With HISS, we obtain for MnNiGe (P6$_{3}$/mmc, #194) a mean density of states in a window of roughly ±0.2 eV centred on E$_{F}$ of 0.228 states/eV per atom, a spin polarization P close to the Fermi level of 1.82 % and a maximum spin magnetic moment on a single atom of 4.108 Bohr magnetons.

Calculations on V$_{2}$In (Cmcm, #63) with DFT (LDA) yield an incompressibility of 164 GPa.

Calculations on Au5Sn (R32) (-1.5% biaxial strain in the (0001) plane) with mBEEF (remark: doubtful: the k-mesh, or the interpolation on it, may be too coarse) yield a mean density of states in a window of roughly ±0.2 eV centred on E$_{F}$ of 0.255 states/eV per atom.

With r²SCAN+D3(BJ), we obtain for C$_{28}$H$_{12}$F$_{4}$N$_{4}$O$_{2}$S$_{2}$ (P$\bar{1}$, #2) (at p = 2 GPa) (remark: without LO-TO splitting) a top zone-centre optical mode of 3225 cm⁻¹.

Calculations on Hf$_{2}$TaWS$_{8}$ (P3m1, #156) with rVV10 yield a mean density of states in a window of roughly ±0.4 eV centred on E$_{F}$ of 0.336 states/eV per atom, a G$_{Hill}$ of 29.02 GPa, a VRH-averaged elastic modulus E of 71.36 GPa, a c$_{11}$ of 144.8 GPa, a c$_{12}$ of 29.91 GPa and a c$_{13}$ of 13.23 GPa.

With DFT (LDA), we obtain for Co2PtCu (P4mm) an orbital moment m$_{orb}$ of the most strongly magnetic element of 0.058 Bohr magnetons.

With DFT (r2SCAN), we obtain for CdMg$_{7}$S$_{6}$Se$_{2}$ (P3m1, #156) (+3% equibiaxial strain in (0001), other strain components zero) an electron effective mass of 0.30 m0.

With DD-r²SCANH, we obtain for KNaTl$_{2}$Cl$_{8}$ (I$\bar{4}$, #82) (ε_[100] = -2%, uniaxial) a calculated E$_{gap}$ of 4.82 eV.